Ga₂Zn₆Sb₄Te₅ [P2₁, No. 4]; r2SCAN+rVV10; magnetic moment per atom: 0.00 μB/atom
VO₅As [Cc, No. 9]; r2SCAN+U; four-phonon contribution to the total scattering rate of heat-carrying phonons at 300 K (BTE, r2SCAN+U): 17.7 %
BaTeO3 [R-3]; HSE; magnetic moment per atom: 0.00 μB/atom
Ge₃TeSe₂ [P3̄m1, No. 164]; r2SCAN+rVV10, with independent particles; k_film(365 nm): 2.73; Re(ñ) of the film at 365 nm: 3.61
TcTa₃ [P4/mmm, No. 123]; r²SCAN; bulk modulus B: 234 GPa
CuBiTeSe [R3m, No. 160], temperature: 300; r²SCAN; κ_L along the highest-κ direction at 300 K (r2SCAN, BTE): 1.33 W m⁻¹ K⁻¹; r2SCAN-BTE orientationally averaged lattice thermal conductivity at 300 K in the isotopically pure limit: 1.23 W m⁻¹ K⁻¹; 4-phonon to total scattering rate ratio for heat-carrying modes (phonon BTE, r2SCAN, 300 K): 14.0 %; κ-weighted median phonon MFP (r2SCAN, BTE, 300 K): 43.2 nm; r2SCAN-BTE κ_l ∥ a at 300 K: 1.33 W m⁻¹ K⁻¹; lattice thermal conductivity along the b axis at 300 K (BTE, r2SCAN): 1.33 W m⁻¹ K⁻¹
Al₃IrTa₂ [P6₃/mmc, No. 194]; r²SCAN; crystal density: 11.53 g cm⁻³; energy above the lowest-energy combination of other phases: -60 meV/atom; cohesive energy: 6.29 eV per atom; density of states at the Fermi energy: 0.51 per eV per atom
Sc₄Ca₃O₈ [Cmcm, No. 63]; r²SCAN; magnetic moment per atom: 0.00 μB/atom
WCs₂O₂Cl₂F₂ [Imm2, No. 44]; r²SCAN; magnetic moment per atom: 0.00 μB/atom
CsZnAlAs2 [I-4m2]; r²SCAN; crystal density: 4.75 g cm⁻³; energy above the lowest-energy combination of other phases: -51 meV/atom; cohesive energy: 2.94 eV per atom
Pb4Lu2O7 [P-42m]; r2SCAN with independent particles and HSE06's gap, where absorption reaches 1 per μm (remark: by direct transitions alone, 0.10 eV above the indirect gap); photon energy at α = 1 × 10⁴ cm⁻¹: 0.97 eV
GaInAuAgTe₄ [I4̄, No. 82]; HSE06+D3; volume per atom: 30.4 A^3/atom